[r2SCAN+rVV10] initially clean Cu₂O(111) with 7.3 adsorbed HBr molecules per nm², lateral cell area of 1.24 nm² (remark: a rebuilt layer, which a real surface needn't reach): mean net atomic charge (Bader) before modification, surface Cu that gains 1 added Br neighbors = 0.48 e, mean net atomic charge (Bader) after modification, surface Cu with 1 added Br neighbours = 0.49 e, mean length of the intact back bonds to Cu, O before the modification (surface Cu bonded to 1 Br of the added atoms) = 2.363 Å, mean length of the intact back bonds to Cu, O after the modification (surface Cu bonded to 1 Br of the added atoms) = 2.491 Å
[DFT-r2SCAN] TiSi2 (space group Cmcm), N trapped at a vacancy of Si, the lowest of the inequivalent Si sites, N next to 3 Si and 2 Ti, including the vacancy's formation, N taken from NH3 with release of H2, removed Si referred to the pure element (remark: not checked against measurements): heat of solution without zero-point correction = 2.22 eV, solution energy E_sol including zero-point energy = 1.81 eV
[DFT-r2SCAN] amorphous indium gallium zinc oxide with an atomic ratio of In:Ga:Zn = 4:1:1, In atom (bonded to 5 O; 2.64 Å from the defect) at an O vacancy (charge +2; the missing O was bonded to 2 In and 1 Zn; nearest metals In at 2.3 Å, Zn at 2.4 Å, In at 2.6 Å, Zn at 2.9 Å and In at 3.1 Å) (remark: such values missed their lab check, which had only other elements; a learned potential made the glass): indium-115 quadrupolar coupling C_Q = -292 MHz, electric-field-gradient (EFG) asymmetry η = 0.57
[harmonic transition-state theory on optB88-vdW//rev-vdW-DF2] N₂H₄(ads) → NH₂NH(ads) + H(ads) on Mo(321) at a NH precoverage of 12.6 nm⁻², simulation cell of 1.11 nm² in the surface plane (remark: the same calculation in rev-vdW-DF2 missed its lab check on clean surfaces' barriers; any barrier to entering the layer is left out): base-10 logarithm of the reaction probability per incident gas molecule at 300 °C, if not blocked by the layer = 0.0
[HSE06 ΔSCF on r2SCAN+rVV10 geometries] am-Ta₂O₅ with a surface OH concentration of 4.7 per nm², surface Ta atom (bonded to 6 O, and to O of the adsorbate; 3.7 Å below the adsorbate-free surface's top heavy atom) beside the adsorbed product of the step O-Hf(C5H5)(NMe2)2* + H2O → O-Hf(C5H5)(NMe2)(OH)* + HNMe2 (earlier: HfCp(NMe2)3 binds at O-H and loses NMe2 as HNMe2), coverage 0.79 × 10¹⁴ cm⁻² (remark: its lab check passed, but had no case like this; one small patch, and a learned potential made the glass; the surface is metastable, as it has a lower form; its calibration, in a metal, may not carry over; the product may have lower forms; less sure for a transition metal in a compound): Ta 4f7/2 core-level binding energy (CLBE, from the surface's pre-adsorption vacuum level, aligned to one measured peak) = 31.08 eV
[rev-vdW-DF2] splitting of Rh(CH₂CHCH₂)₃* into co-products Rh(CH₂CHCH₂)₂* and CH₂CHCH₂* on the (100) face of rhodium (remark: this method missed its lab check; a bond is so stretched that an adsorbate may be little more than its pieces; the path may not begin at the reactant's pose; it probably has a faster way to split; the saddle is mainly another motion than the bond's breaking; the top lies below the separated reactants or products): activation energy from the adsorbed reactant = -0.05 eV
[DFT-r2SCAN] amorphous In-Ga-Zn oxide (In:Ga:Zn = 1:4:1), O atom (bonded to 1 In and 3 Ga; 2.87 Å from the defect) at an O vacancy holding one H (charge -1; as H on metal; the missing O was bonded to 3 Ga and 1 Zn; nearest metals Ga at 1.5 Å, Ga at 1.8 Å, Zn at 2.2 Å, Ga at 2.4 Å and Zn at 3.4 Å) (remark: such values missed their lab check; a learned potential made the glass; it may ionize in a larger cell; metals trap two of the electrons, and in HSE06 such forms are almost never as stable as charge +1): C_Q(¹⁷O) = 2.91 MHz, electric-field-gradient (EFG) asymmetry η = 0.76
[HSE06//r2SCAN+rVV10] GaAs (110) surface, bare before adsorption, with 22.2 × 10¹⁴ F atoms/cm² adsorbed, reaction F(g) → F(surface), lateral cell area of 1.35 nm² (remark: r2SCAN+rVV10 missed its lab check on metals; a rebuilt layer, which a real surface needn't reach): ΔEr averaged over coverage from 0 to this value = -3.99 eV
[rev-vdW-DF2] adlayer of HfCp on Si-terminated HfSi(210) (axes b < c < a), simulation cell of 2.14 nm² in the surface plane (remark: lies above a mixture of thinner and denser layers in rev-vdW-DF2): work function at a coverage of 2.8 per nm² = 3.31 eV, mean net charge per adsorbate from Bader analysis, coverage 2.8 per nm² = 0.30 e
[DFT-HSE06] hafnium silicate (space group I4₁/amd), Si_{Hf}-Ti_{Hf} pair, charge +1, spin 1/2, about C1 symmetry, nucleus: Ti with 7 O at 1.88 to 2.17 Å, part of the defect, 5.41 Å from the atom with the most spin (remark: transition-metal guests' couplings missed their lab check): principal titanium-47 hyperfine parameter closest to zero = -0.01 MHz, principal value of A(⁴⁷Ti) with the second-largest magnitude = 0.07 MHz, largest-magnitude principal value of the ⁴⁷Ti hyperfine tensor = 0.08 MHz, core-polarization (CP) term of the ⁴⁷Ti contact hyperfine interaction = -0.03 MHz
[optB88-vdW//rev-vdW-DF2] adsorbed COOH → adsorbed CO₂ + adsorbed H on θ-CuAl₂(101) with Al/Cu termination (remark: not checked against measurements): energy of reaction with all species adsorbed separately = -0.40 eV
[DFT-r2SCAN] Ce-substituted InGaZnO₄ (R3m, 11.1% of the Zn sublattice, 1.4×10²¹ cm⁻³), host crystal with unmixed Ga and Zn layers at its undoped r2SCAN lattice constants, regularly spaced neutral dopants, without spin-orbit effects (remark: the same calculation in HSE06 missed its lab check): computed Eg(charged) − Eg(neutral) for the undoped host with as many extra electrons in jellium = -0.002 eV, optical bandgap increase of the undoped host with as many excess electrons in a homogeneous neutralizing background = 1.354 eV, optical effective mass of the undoped host with the same number of electrons added in a jellium background = 0.465 mₑ, unscreened plasma energy ħω_p of the undoped host at the same electron density in jellium = 2.01 eV
[r2SCAN on r2SCAN+rVV10 geometries] hydroxylated monoclinic ZrO2(-111), with 4.5 bridging OH per nm², Si atom (bonded to 2 H and 2 N, and to O of the surface) of intact adsorbed SiH2(NEt2)2, coverage 0.75 per nm² (remark: a bond of the surface opens): atoms-in-molecules (AIM) charge on Si in the ground state = 2.97 e, Q_Bader of Si (final state, incl. core-hole charge) = 2.58 e, screening electrons gained by the adsorbate with the core hole (Bader count, which overstates charge transfer) = 0.33
[r2SCAN+rVV10] Ir(111) clean surface, reaction W(CO)6 → W(CO)5* + CO* (dissociative adsorption), 1.02 nm² slab cell (remark: other bonds change too): zero-point vibrational correction to Ea, from the start of the path = -0.01 eV, ZPE(TS) − ZPE(separated reactants) = -0.01 eV, ZPE(product) − ZPE(separated reactants) = 0.00 eV
[r2SCAN ΔSCF] zinc-blende ZnSe, Vac_{Se}-Hᵢ pair, charge +1, atom: Zn with 3 Se at 2.37 Å, 3.0 Å from the defect (remark: such values missed their lab check, which had only other elements): Zn 2p XPS chemical shift relative to the defect-free host = 0.91 eV, initial-state contribution to the Zn 2p core-level shift relative to the perfect crystal = 0.86 eV, ΔEB(Zn 2p) due to final-state effects (vs. the pristine host) = 0.05 eV
[B3LYP-D4/C-PCM] the fourth transition state in the aqueous oxidation of the Al-P bond of AlCl2(H2O)-PH2 (a cluster model of AlP) by H2O2, 3 further explicit waters, etchant at 1 mol/L, multistep oxidation; at this point: P-O forms, Al-P breaks, O-O breaks and 2 H transfers: r(Al–P_leaving) = 2.819 angstrom, abs(ν_imag) = 537 cm⁻¹
[DFT (LDA)] selenium-substituted monoclinic Hf₀.₅Zr₀.₅O₂, space group P21/c, with Se on 6.25% of anion sites, no applied stress, one SQS realization with cell contents Hf₁₆Zr₁₆O₆₀Se₄ (remark: not checked against measurements): orientationally averaged ε∞ = 6.00
[optB88-vdW//rev-vdW-DF2] reaction SiH3CH3* → CH3* + SiH3* on Ni-terminated δ-Ni2Si(100) (axes b < a < c) precovered with 13.4 Si per nm², simulation cell of 1.05 nm² in the surface plane (remark: the same calculation in rev-vdW-DF2 missed its lab check on clean surfaces' barriers; the surface itself rearranges; it binds differently on the clean surface; the clean surface's value is doubtful): transition-state destabilization relative to the clean surface, both energies referenced to the gas (positive = less stable) = 1.89 eV
[binary-encounter-Bethe (BEB) theory on G0W0 levels//ωB97X-D3(BJ)] gaseous GeBr3I, name: tribromoiodogermane (remark: not checked against measurements): total electron ionization cross section at 100 eV = 19.2 Å², total electron ionization cross section at 200 eV = 14.1 Å², total electron ionization cross section at 500 eV = 7.78 Å², total electron ionization cross section at 1000 eV = 4.59 Å²
[r2SCAN+rVV10] layered hexagonal (held flat) Al0.75Sc0.25N with O on 6.25% of the anion sites and compensating vacancies on 2.08% of the cation sites, clamped to the wurtzite phase's (0001) plane at +3% biaxial strain, one quasi-random Al35Sc12N45O3 cell: effective coordination of Al atoms = 4.2, average bond length of Al = 1.918 angstrom, effective coordination of Sc atoms = 4.7, average bond length of Sc = 2.074 angstrom, effective coordination of N atoms = 4.2, average bond length of N = 1.952 angstrom
[r2SCAN+rVV10] 4H-SiC(112̄0):H surface, neutral Ga atom on Si's site, periodic cell with a 1.07 nm² cross section: mean length of the Ga atom's bonds to the host (in the top atomic layer) = 2.05 Å, mean length of the Ga atom's bonds to the host (in the second atomic layer) = 2.01 Å, mean length of the Ga atom's bonds to the host (in the third atomic layer) = 2.00 Å, mean length of the Ga atom's bonds to the host (in the fourth atomic layer) = 2.00 Å, mean length of the Ga atom's bonds to the host (in the fifth atomic layer) = 2.00 Å, mean length of the Ga atom's bonds to the host (in the top atomic layer, without that site's H) = 2.52 Å
[binary-encounter-Bethe (BEB) theory on G0W0 levels//ωB97X-D3(BJ)] gaseous La(NMe2)2(OH), name: bis(dimethylamido)(hydroxo)lanthanum (remark: not checked against measurements): maximum total electron-impact ionization cross section = 26.6 Å², position of the maximum in the electron ionisation cross-section = 72 eV
[r2SCAN on HSE06 geometries] monoclinic hafnium oxide, Lu_{Hf}-S_{O} pair, charge 0, spin 1/2, on the O site with 3 Hf at a mean 2.08 Å, about C1 symmetry, nucleus: O with 3 Hf at 2.08 to 2.15 Å, 2.57 Å from the atom with the most spin (remark: this charge is never the stable one; in a test radical the isotropic part was over 25% off the all-electron value): isotropic part of the ¹⁷O hyperfine tensor = -8.33 MHz, anisotropic ¹⁷O hyperfine coupling constant b (A∥ = a + 2b) = -5.72 MHz
[DD-PBE0 on HSE06 geometries] wurtzite AlN (space group P63mc), Tc on Al's site, charge +1, spin 1/2, about Cs symmetry, nucleus: Tc with 4 N at 1.90 to 2.07 Å, part of the defect and with the most spin (remark: transition-metal guests' couplings missed their lab check; the orbital term is left out, and may be large): a_iso for technetium-99 = -295 MHz, technetium-99 anisotropic hyperfine coupling b (A∥ = a + 2b) = 113 MHz
[DFT-r2SCAN] tetragonal SrTiO3 (space group I4/mcm), Cu on Ti's site, net spin 0 μB at charge +1 and 1 μB at charge 0 (remark: depends on the cell's size; may include a distortion of the host itself; such energies were too low in their lab check): vertical emission energy for radiative capture of an electron by the defect in charge state +1 = 0.69 eV, vertical optical ionization energy, hole to the valence band, initial charge state +1 = 1.61 eV
[r2SCAN+rVV10] aniline adsorbed on diamond(111), with one H on each top C atom, 1.14 intact molecules per nm² (remark: not checked against measurements): adsorption energy, negative when adsorption is favourable = -0.54 eV
[DFT-r2SCAN] a Ge dangling bond (backed by three Ge) near the interface of GeO2 on Ge(001), 0.9 Å into the Ge from interface 1, total charge +1, reaction: Ge-H → bare Ge + H in a nearby bond (remark: one path at one site in one model; a carrier stays in the bands, so the reacting atoms have another charge; only H's modes are counted; not checked against measurements): vibrational zero-point term in the forward activation barrier for ¹H = -0.060 eV, ΔE_ZPE‡ (forward, D) = -0.042 eV, ΔZPE‡_rev (H) = -0.042 eV, zero-point vibrational energy correction to the reverse activation barrier, deuterium isotope = -0.029 eV, ΔE_ZPE (reaction, H) = -0.018 eV, difference in zero-point energy between products and reactants, with deuterium = -0.013 eV
[DFT-r2SCAN] reconstructed F-terminated a-SiO₂ surface, one impact of a neutral 50 eV Ar atom, 0 K slab, normal-incidence trajectory whose line lies 0.56 Å from F 1.4 Å under the top and 0.92 Å from Si 2.3 Å under the top, taken at the projectile's force maximum (remark: not checked against measurements; one trajectory, not a mean; a learned potential made the glass): potential energy V (zero for the slab at rest with the projectile far away) = 15.85 eV
[r2SCAN+rVV10] Si(100)-(2×1), with one F on each dimer atom, N atom (bonded to 2 C and Ti; one of 3 alike) of intact adsorbed Ti(NMe2)4, coverage 0.85 per nm² (remark: partly dissociated, with a bond stretched by over 18%; at best metastable, as a reacted form is lower): bond length d(N-C) = 1.45 angstrom, bond length d(N-Ti) = 1.91 angstrom, height z (z = 0 at the top heavy atom of the adsorbate-free surface) = 3.2 angstrom
[PBEsol + non-self-consistent spin-orbit coupling on rescaled r2SCAN geometries] hafnium nitride (space group Fm3̄m), unsupported (100) film with a thickness of 0.45 nm, made, 2 atomic layers thick, [011] transport direction, T = 300 K (remark: not checked against measurements): ballistic conductance per unit width for a Fermi level shift of -0.2 eV = 7.21 G₀/nm, ballistic conductance per unit width for a Fermi level shift of -0.1 eV = 7.64 G₀/nm, ballistic conductance per unit width for a Fermi level shift of +0.1 eV = 7.29 G₀/nm, ballistic conductance per unit width for a Fermi level shift of +0.2 eV = 7.11 G₀/nm
[r2SCAN with a full core hole] amorphous indium gallium zinc oxide with an atomic ratio of In:Ga:Zn = 3:2:1, O atom (neighbours Ga at 1.82 Å (which has 5 O), Zn at 1.91 Å (4 O), Zn at 1.93 Å (5 O)), defect-free quenched configuration #4, spectral broadening 1 eV, measured ZnO peak used as the energy calibration standard (remark: such values missed their lab check; a learned potential made the glass): O K-edge onset energy (σ = 0.25 Mb) = 532.52 eV, centroid energy of the O K-edge absorption spectrum between 528 and 548 eV = 538.75 eV, O K-edge XAS peak position (1st of 3 peaks) = 534.9 eV, hν at the 2nd of 3 O K-edge absorption maxima = 540.4 eV, O K-edge XANES peak position (peak 3 of 3) = 544.4 eV
[TASK] N vacancy near the SiO₂/GaN interface, polar faces of GaN, 5.9 Å deep in GaN from interface 2, the N-polar (0001̄) face of GaN in contact with SiO₂, 4-fold Ga coordinated (remark: one site in one model; a metastable level in HSE06; not converged with the cell's size; the same calculation in HSE06 missed its lab check): thermodynamic charge transition level ε(+3/+2) referenced to the GaN valence band maximum = 0.11 eV